Calculated properties

Q: What does rev-vdW-DF2 give for the reaction ZrCpCl3* + H* → ZrCl3* + CpH* on Al-terminated D023-ZrAl3(110) (remark: this method missed its lab check; only an estimate, as no saddle converged)?
A: The Ea relative to separately adsorbed reactants is 1.89 eV.